We ran r2SCAN on Hf<sub>5</sub>N<sub>4</sub> (space group R-3m) and found that its formation energy is -1.7 eV/atom.
We ran r2SCAN+SOC on the (101) surface of YCu4Al2 (space group I4/mmm) (11.9 Å film) and found that its computed band gap is 0.0 eV.
We ran PBEsol on Nb on the Ni site in Cu3Au-type MnNi<sub>3</sub> (1/24 substitution) (remark: doubtful) and found that its net spin moment of the cell is 34.78 μB.
We ran PBEsol on ScHfAg (space group Pnma) and found that its lowest optical phonon at the zone centre (negative if imaginary) is 51.67 cm⁻¹.
When the neutral Ti vacancy (site 3 of 3) in Ti<sub>3</sub>VSi<sub>2</sub>Ge<sub>2</sub> (space group Pmmm) (calculated in a cell of 32 atoms) is calculated with r2SCAN, the mean outward shift of the defect site's first shell of neighbours is -0.053 Å and the largest shift of a host atom is 0.096 Å.
We ran TASK on MgAlB<sub>4</sub> (11-20) (space group P6/mmm) (4.5 Å thick film) and found that its work function is 4.4 eV.
We ran MS2 on U2S3OCl4 (space group R3m) (remark: doubtful) and found that its hole mass (harmonic mean over directions) is 4.255 m_e.
We ran r2SCAN on Sn4S6SeTe (space group R3m) and found that its volume is 25 Å³/atom.